Computed values

formula; space group; system; method; remark; result
clean (001) surface of monoclinic HfO₂; -; ordered monolayer of the thiol C6HF5S (R-SH → RS* + H*, R = pentafluorophenyl, H* on a surface anion); optB88-vdW on rev-vdW-DF2 geometries; "not checked against measurements; the surface may rebuild to a lower form; a small difference, which magnifies errors; at one density or more, includes a rearrangement of the surface"; differential reaction energy per molecule from 2.53 to 3.79 molecules/nm² (negative = favorable) -1.5 eV
diamond cubic Si; Fd-3m; Zn on Si's site next to interstitial Na, charge 0, spin 1/2, about Cs symmetry, nucleus: Na with 1 Zn at 2.50 Å and 9 Si at 2.54 to 2.83 Å, part of the defect, 2.77 Å from the atom with the most spin; PBEsol on HSE06 geometries; "probably depends on the cell's size; the isotropic part lacks core polarization"; "²³Na isotropic hyperfine coupling constant -0.12 MHz; ²³Na axial hyperfine parameter b (with A∥ = a + 2b) 1.29 MHz"
wurtzite gallium nitride; -; complex formed by Be at the Ga position and Ca at the Ga position (Be_Ga–Ca_Ga), spin magnetic moments of 1 and 0 μB in charge states +1 and 0, respectively; HSE06 hybrid DFT; "from an extrapolated curve; such values missed their lab check"; "E_rel (q = +1, from the q = 0 geometry) 0.92 eV; Huang–Rhys factor S for relaxation in charge state +1 from the geometry of charge state 0 18"
gaseous SO(OH); -; name: hydroxooxosulfur; binary-encounter-Bethe (BEB) theory on G0W0 levels//ωB97X-D3(BJ); not checked against measurements; "total electron-impact ionization cross section at 70 eV 6.46 Å²; total electron-impact ionization cross section at 100 eV 6.53 Å²; total electron-impact ionization cross section at 200 eV 5.48 Å²; total electron-impact ionization cross section at 500 eV 3.36 Å²; total electron-impact ionization cross section at 1000 eV 2.07 Å²"
4H-silicon carbide; -; Re at the Si position (Re_Si), 4H polytype, charge 0, spin 1/2, on the hexagonal site of Si, about Cs symmetry, nucleus: Si with 4 C at 1.86 to 1.89 Å, 3.11 Å from the atom with the most spin; DD-PBE0 on HSE06 geometries; "a mean over unlike nuclei or directions; the isotropic part lacks core polarization"; "A_iso(²⁹Si) -20.6 MHz; axial component b of the ²⁹Si hyperfine tensor (A∥ = a + 2b) -3.18 MHz"
amorphous SnO2; -; one Kr atom, at one cell's bottleneck, in a ring of 5 Sn and 5 O atoms, centred 1.62 Å from the nearest atom of the undisturbed glass, closest contact Kr to O 2.47 Å; r²SCAN+rVV10; "not checked against measurements; a learned potential made the glass; bonds of the glass change"; "E_a for permeation (highest transition state on the easiest route through the glass vs. the free gas) 4.99 eV; bottleneck energy of the easiest diffusion path through the glass, relative to the most stable site 4.69 eV; zero-point contribution to the permeation barrier 0.02 eV"
baddeleyite (zirconia); -; Pd at the Zr position (Pd_Zr), total magnetic moment 2 μB for q = +2 and 1 μB for q = +1, metastable configuration at q = +1; DD-r²SCAN; "the same atoms are lower as another defect; such values missed their lab check"; spectral width of the emission at T = 0 K (e⁻ capture, initial q = +2) 0.47 eV
amorphous In-Zn oxide (In:Zn = 2:1); -; "In atom (bonded to 5 O; 3.95 Å from the defect) at interstitial H (charge -1; as H on metal; nearest metals Zn at 1.6 Å, Zn at 1.8 Å, Zn at 2.9 Å, In at 2.9 Å and In at 3.1 Å)"; r2SCAN meta-GGA; "not checked against measurements; a learned potential made the glass; usually not the lowest form at this charge; without the cell's charged background, about 0.2 eV higher per unit of positive charge; with the core hole its sign may differ"; "In 1s BE shift (initial state only) vs. mean In BE of the defect-free film -0.08 eV; initial-state contribution to the In 1s binding energy shift, referenced to the same atom with no defect present -0.04 eV"